r2SCAN-L gives Magnéli phase V9O17 (under biaxial strain of -0.75% in the (001) plane) (remark: doubtful: the cells may differ in a second way, such as a distortion that only some of them made, so their differences needn't come from the stated change) a calculated band gap of 0.00 eV.
PET-OMAD-S (machine-learned potential) predicts that Ca3LaTe4 (Cmmm, orthorhombic) has a volume of 31.5 Å³ per atom.
hybrid DFT (HSE06) predicts that B5AlN4As2 (R3, rhombohedral) has a calculated smallest direct gap of 2.963 eV and a median energy of the optical transitions of 7.891 eV.
ωB97X predicts that HF3 (P21/m, monoclinic) has a calculated smallest direct gap of 11.44 eV and a median energy of the optical transitions of 22.77 eV.
DFT (r2SCAN) predicts that LuIrAl (P-62m, hexagonal) has a bulk modulus of 139 GPa.
PBEsol+DMFT gives V5Se4 (I4/m) (+1.5% uniaxial strain along [100]) a largest lasting moment of a d shell in the paramagnet of 0.405 μB, a largest instantaneous moment of a d shell of 1.944 μB and a mass enhancement of the quasiparticles of 1.427.
DFT (LDA) predicts that KAlSeTe (P21, monoclinic) (remark: doubtful: it includes the strain energy of another functional's geometry) has an energy of formation of -0.98 eV per atom.
hybrid DFT (HSE06) gives Fr3YLu2S6 (C2/m) (at 4 GPa) a volume of 27.0 Å³ per atom.
DFT (LDA) gives C12H8N2O4 (P-1) (remark: doubtful) a hole mass (harmonic mean over directions) of 4.871 m_e.
HSEsol predicts that CsSrBi (P4/nmm, tetragonal) (external pressure of 1 GPa) has a mean electron mass of 0.18 electron masses.
hybrid DFT (HSE06) gives Ag5Al2 (P-1, triclinic) a calculated band gap of 0.00 eV.
r2SCAN+D3(BJ)+SOC gives C10H6Se2 (P-1) a hole mass (harmonic mean over directions) of 2.558 m_e.